LaLuSc2O6 (Pmc21), (001) surface / DFT-r2SCAN / surface energy: 1.3 J/m²
LiCu2VSe4 (P-42m), temperature: 300 / Boltzmann equation in the hybrid HSE06 / mean lattice thermal conductivity at 300 K by the Boltzmann equation in HSE06: 4.91 W/(m K) / lattice thermal conductivity in HSE06 at 300 K in the worst direction: 3.13 W/(m K) / ratio of the lattice thermal conductivity in HSE06 at 300 K in the best direction to that in the worst: 1.9 / mean width of the phonons, as a share of their frequency, in HSE06 at 300 K: 2.5 % / share of the lattice thermal conductivity that is tunnelling between modes at 300 K by the Boltzmann equation in HSE06: 1.38 %
Sn₂PdTl₂Cs₂Te₉ (Fmmm, No. 69) / r2SCAN+rVV10 / net magnetic moment: 0.0 μB per atom
W₂ZrN₄ (Pbcn, No. 60), temperature: 300 / DFT-r2SCAN / lattice thermal conductivity along c at 300 K by the Boltzmann equation in r2SCAN: 35.39 W/(m K)
CrCoBi₂O₆ (R3, No. 146) / r2SCAN+U / largest atomic moment: 2.41 μB / magnetisation: 0.30 T / lead of parallel spins over the best other order: 25 meV per magnetic atom
Ni₃SrBa₂O₉ (R3̄c, No. 167), temperature: 300 / r2SCAN+U+rVV10 / lattice thermal conductivity in its best direction at 300 K by the Boltzmann equation in r2SCAN+U: 2.45 W/(m K) / mean lattice thermal conductivity with one isotope of each element at 300 K by the Boltzmann equation in r2SCAN+U: 1.88 W/(m K) / share of the heat-carrying phonons' scattering that is by four-phonon collisions at 300 K by the Boltzmann equation in r2SCAN+U: 23.4 % / free path beyond which half of the heat is carried at 300 K by the Boltzmann equation in r2SCAN+U: 5.7 nm / lattice thermal conductivity along a at 300 K by the Boltzmann equation in r2SCAN+U: 1.57 W/(m K) / lattice thermal conductivity along b at 300 K by the Boltzmann equation in r2SCAN+U: 1.57 W/(m K)
BeZnO₂ (P4₁2₁2, No. 92), wavelength: 193, thickness: 1200, diameter: 40, bias: 3, gap: HSE06, bands: semilocal / a photodiode's simulation (drift-diffusion, with HSE06's gap and AMSET on r2SCAN's bands) / photodiode bandwidth: 18.72 GHz / quantum efficiency at 193 nm: 100 % / bandwidth-efficiency product: 18.72 GHz / saturation current density: 1849.3 A/cm²
elpasolite NaCs₂SbCl₆ / DFT-r2SCAN / quadrupole coupling of ¹²¹Sb: 0.00 mm/s
wulfenite (PbMoO4) (I41/a), temperature: 300 / DFT-r2SCAN / lattice thermal conductivity along c at 300 K by the Boltzmann equation in r2SCAN: 1.19 W/(m K) [experiment: thermal conductivity = 1.5 W/(m K) (along c)]
carbon diselenide (I4̄2d, No. 122) / r2SCAN+rVV10 / formation energy: 0.7 eV per atom
Ru₂Si (I4/mmm, No. 139) / DFT-r2SCAN / density: 9.92 g/cm³ / energy above competing phases: 69 meV/atom / cohesive energy: 6.12 eV/atom / states at Fermi level: 0.84 per eV per atom [experiment: Ru2Si (orthorhombic, Pnma): density = 9.75 g/cm³]
Cs4Cu2Cd5S8 (C2), temperature: 300 / PET-MAD, anharmonic (SCPH), static frequency at 300 K, on a structure that the potential relaxed and DFT didn't / static frequency of the lowest optical mode at Γ at 300 K by SCPH in a learned potential: 27 cm⁻¹
GaIn₂AsSe₃ (P3m1, No. 156) / an independent-particle absorption spectrum (r2SCAN, shifted to HSE06's gap) / calculated height of the onset of absorption above the band gap: 0.33 eV / birefringence at 589 nm: 0.240 / refractive index at 589 nm: 3.34
MnBiPbO₄ (P2₁/c, No. 14) / r2SCAN+U / volume: 16 Å³ per atom
InNiCa₆ (P2₁/m, No. 11) / DFT-r2SCAN / volume: 34 Å³ per atom
PtCaO₂ (C2/m, No. 12) / a fit to the RPA's screening (on r2SCAN's bands) / inverse range of the screening: 1.45 Å⁻¹